Calculated properties

Compound & System & Method & Remark & Result \\
\hline
I adatom layer on Al$_3$Sc(111) terminated by both Al and Sc atoms & slab area 1.16 × 10⁻¹⁴ cm² per cell & r2SCAN+rVV10//rev-vdW-DF2 & not checked against measurements & mean reaction energy per adsorbate for forming the adlayer from I2(g), at 0.9 nm⁻² -2.05 eV; mean reaction energy per adsorbate for forming the adlayer from I2(g), at 1.7 nm⁻² -2.06 eV; mean reaction energy per adsorbate for forming the adlayer from I2(g), at 2.6 nm⁻² -2.04 eV; mean reaction energy per adsorbate for forming the adlayer from I2(g), at 3.4 nm⁻² -2.02 eV; mean reaction energy per adsorbate for forming the adlayer from I2(g), at 4.3 nm⁻² -1.96 eV; mean reaction energy per adsorbate for forming the adlayer from I2(g), at 5.2 nm⁻² -1.91 eV \\
gaseous Al(allyl)⁺ & doublet, rearranged, cation of: (allyl)aluminium & ωB97X-D3(BJ) & - & ZPVE 1.862 eV \\
bare Ru(0001) versus amorphous Si2N2O with 1.7 NH2, 3.4 OH and 3.4 NH per nm² & initial uptake of tricarbonyl(trimethylenemethane)ruthenium after the inhibitor (dimethylamino)trimethylsilane (100 Pa; a full layer wherever it stays), precursor at 10 Pa & transition-state theory on optB88-vdW//r2SCAN+rVV10 (no better than guessing on published processes) & r2SCAN+rVV10 missed its lab check on sticking probabilities; first steps on ideal surfaces, not a film's selectivity; one patch of a glass that a learned potential made; the slab has a lower form; this approach missed its lab check on selectivity; uptake on Ru(0001) is rough; uptake on Si2N2O is rough & log10 of the uptake selectivity for Ru(0001) over Si$_2$N$_2$O (ratio of rates) at 150 °C 15.3; log10 of the uptake selectivity for Ru(0001) over Si$_2$N$_2$O (ratio of rates) at 250 °C 12.1; log10 of the uptake selectivity for Ru(0001) over Si$_2$N$_2$O (ratio of rates) at 350 °C 9.9 \\
the gas-phase reaction SiH3(NHMe) → SiH4 + HN=CH2 & - & r2SCAN-D4//PBE0-D3(BJ) & not checked against measurements & heat of reaction at 298 K (ΔH, negative if exothermic) 153.4 kJ/mol \\
SiH$_3$(NiPr$_2$)/a-Si$_3$N$_4$ (4.3 NH$_2$ nm⁻², 4.3 NH nm⁻²) & intact molecule, surface coverage 0.86 nm^-2 & r2SCAN+rVV10 & one small patch, and a learned potential made the glass; the surface is metastable, as it has a lower form & smallest interatomic distance between non-bonded adsorbate Si and surface H atoms 2.73 angstrom; maximum adsorption-induced Si–H bond length change 0.013 angstrom \\
bare Ru(0001) & reaction HfCl4 → HfCl3* + Cl* at a full inhibitor layer of aniline (bound by aniline → C6H6N* + ½ H2; 1.9 per nm²), less one molecule per cell,, 1.57 nm² cell & r2SCAN+rVV10 & - & r‡(Hf–Cl) for the reacting atoms 3.22 angstrom; r‡(Cl–Ru) for the reacting atoms 2.43 angstrom \\
gas-phase reaction Ru(Me-amd)2 + H2O → Ru(OH)(Me-amd) + HMe-amd & Me-amd: N,N'-dimethylacetamidinato & transition-state theory on PBE0-D3(BJ) & not checked against measurements; the saddle lies below the separated products; the barrier from the reactants' complex may be much higher & log10 of the pseudo-first-order rate coefficient (s⁻¹) at 200 °C under 100 Pa of the co-reactant -4.8; log10 of the pseudo-first-order rate coefficient (s⁻¹) at 300 °C under 100 Pa of the co-reactant -2.3; log10 of the pseudo-first-order rate coefficient (s⁻¹) at 400 °C under 100 Pa of the co-reactant -0.5 \\
monolayer WS2 & etch step ClF3(g) → ClF2 (near the surface, with no covalent bond to it) + F (on 1 S), where the ClF2 is held as an anion (ClF3 breaking its Cl-F bond), 1.39 nm² cell & r2SCAN+rVV10 & - & difference in outward supercell dipole between the transition state and the starting surface (TS minus surface) -0.77 e Å; outward dipole moment of the cell with the products adsorbed, relative to the unreacted surface -1.29 e Å \\
previously adsorbate-free ($\bar{1}$11) face of monoclinic-phase HfO$_2$ in which 6.9 oxygen atoms per nm² have been exchanged for sulfur & periodic surface cell, 1.31 nm² in area & r2SCAN+rVV10 & a rebuilt layer, which a real surface needn't reach & back-bond scission count per cell 3 \\
ZrO$_2$:Sr (Pca2₁, 3.12% cation-site substitution, 1.56% of O sites vacant for charge balance) & epitaxial constraint: polar phase (001), biaxial strain +3%, orientation of lowest energy for this phase, 1 SQS, Zr$_{31}$SrO$_{63}$ & GGA-PBEsol & not checked against measurements & shortest cell edge in the pseudocubic setting 4.966 angstrom; intermediate pseudocubic lattice parameter 5.207 angstrom; max(a$_{pc}$, b$_{pc}$, c$_{pc}$) 5.425 angstrom \\
amorphous InGaZnO$_4$ with a low mass density of 4.75 g cm⁻³ & O atom (bonded to 1 In and 2 Zn; 2.53 Å from the defect) at interstitial H (charge +1; as a hydroxyl; nearest metals In at 2.6 Å, In at 2.6 Å, Zn at 3.7 Å, Zn at 3.7 Å and Zn at 3.8 Å) & r²SCAN & such values missed their lab check; a learned potential made the glass & ¹⁷O C_Q 4.82 MHz; EFG tensor asymmetry 0.33 \\
decomposition of surface-bound CH$_3$CH$_2$OH to surface-bound CH$_2$CH$_2$OH and H on Rh(111) with 6.0 coadsorbed Cl atoms per nm² & slab area 1.01 × 10⁻¹⁴ cm² per cell & harmonic transition-state theory on optB88-vdW//rev-vdW-DF2 & the same calculation in rev-vdW-DF2 missed its lab check on clean surfaces' barriers; any barrier to entering the layer is left out & log10 γ (reaction probability per gas-phase collision with the surface, no blocking by the layer, 300 °C) -4.2 \\
B substituting for Si at the coincidence interface of C54 TiSi2(001) with Ti-terminated TiN(111) & solute coverage of one atom per 1.38 nm², surface unit cells matched 7:19, relative rotation 4.2°, -3.1% and -3.6% strain on TiN, a < b < c setting & r²SCAN & not checked against measurements; an idealized interface, with no sites tried inside the TiN; the host has moments that may be an artifact; the interface was relaxed in a higher electronic state; the solute relaxes over 1 Å off that site & segregation energy at the most stable site, relative to a substitutional site in bulk TiSi$_2$ (negative = favorable segregation) -1.23 eV \\
hydroxylated (101) surface of α-cristobalite SiO$_2$, 4.9 OH nm⁻², all single silanols & reaction O-Hf(OMe)3* + H2S → O-Hf(OMe)2(SH)* + MeOH (co-reactant's ligand exchange; following O-H* + Hf(OMe)4 → O-Hf(OMe)3* + MeOH; the grafted Hf is bonded to one O and one OH of the surface), slab model with a 1.63 nm² lateral cell & transition-state theory on r2SCAN+rVV10 & this method missed its lab check on barriers; the products lie above the transition state & log10(k/s⁻¹) from the adsorbed state at 400 °C 10.4 \\
surface reaction NbF$_5$_ads + Si_ads → NbF$_4$_ads + SiF_ads on Si-terminated NbSi$_2$(10$\bar{1}$2) & - & harmonic transition-state theory on rev-vdW-DF2 & this method missed its lab check on barriers & common logarithm of the rate constant of the forward reaction in s⁻¹ per site, at 200 °C and unit coverages 6.3; common logarithm of the rate constant of the forward reaction in s⁻¹ per site, at 300 °C and unit coverages 7.4; common logarithm of the rate constant of the forward reaction in s⁻¹ per site, at 400 °C and unit coverages 8.3; log10 of the reverse reaction rate per site in s⁻¹ at unit coverages and 300 °C -2.4 \\
amorphous In-Ga-Zn oxide (In:Ga:Zn = 1:3:6) & O atom (bonded to 2 In and 2 Zn; to 2 In and 1 Zn without the defect; 3.47 Å from the defect) at interstitial H (charge +1; as a hydroxyl; nearest metals Ga at 2.3 Å, Zn at 2.5 Å, In at 2.6 Å, In at 2.9 Å and Ga at 2.9 Å) & HSE06 on r2SCAN geometries & such values missed their lab check; a learned potential made the glass & ¹⁷O C_Q -2.86 MHz \\